| Formula | Space group | Case | Method | Remark | Result |
|---|---|---|---|---|---|
| HfGeN2 | R3m | - | DFT (PBEsol) | - | hole mass (harmonic mean over directions) 0.577 m_e; shear modulus (Hill average) 47.84 GPa; Young's modulus (Hill average) 130.8 GPa; elastic constant C11 207.5 GPa; elastic constant C12 131.7 GPa |
| beta-cristobalite silicon dioxide | I-42d | (001)-plane biaxial strain: +2%, cell clamped out of plane | DFT (PBEsol) | - | hole mass (harmonic mean over directions) 2.499 m_e; energy relative to the unstrained cell 1.070 meV/atom; mean in-plane stress, positive in tension 0.858 GPa |
| ZrSnS4 | I-4 | - | DFT (PBE) | doubtful: it relaxed to a cell whose proportions differ from the given one's by over 8% | hole mass (harmonic mean over directions) 1.590 m_e |
| AlPSe4 | I-4 | - | DFT (PBEsol) | doubtful | hole mass (harmonic mean over directions) 0.693 m_e |